First-principles data

Task: estimate the r2SCAN result for La3IrSi2 in Pnma.
Answer: bulk modulus 62 GPa

Task: estimate the r2SCAN result for V4Si2N in Pbam.
Answer: bulk modulus 211 GPa

Q: What does r2SCAN give for ScIrGe in Pnma?
A: The bulk modulus is 166 GPa.

Q: What does r2SCAN give for VCrMnGa in F-43m?
A: The bulk modulus is 131 GPa.

Task: estimate the r2SCAN result for Sr3Zn2Sn4 in C2/m.
Answer: bulk modulus 41 GPa

Q: What does r2SCAN give for Ca2Pd4Ga3Ge in P-4m2?
A: The bulk modulus is 78 GPa.

Task: estimate the r2SCAN result for Zr3N2 in Immm.
Answer: bulk modulus 193 GPa

Q: What does r2SCAN give for Ba7Ge(BO3)6 in R-3?
A: The bulk modulus is 73 GPa.